At the r2SCAN+rVV10 level, AbA BcB-stacked Janus bilayer WSSe (Se-W-S/S-W-Se) (biaxially strained by +2%, stacking written from the bottom layer up, anion sites capitalized) (remark: not checked against measurements) shows a bottom-to-top interlayer electron transfer Δn of 2.21 ×10¹² cm⁻².